- [Ru(CH<sub>3</sub>S)(H<sub>2</sub>O)<sub>5</sub>]2+ in water, octahedral, doublet, ligand bound by 1 thiol S; ligand, in any protonation state: methanethiolate: ωB97M-V/SMD//B3LYP-D4 with no outer waters Wiberg bond order from Ru to the ligand's thiol S 1.16, lowest Wiberg bond order from Ru to water 0.20, highest Wiberg bond order from Ru to water 0.33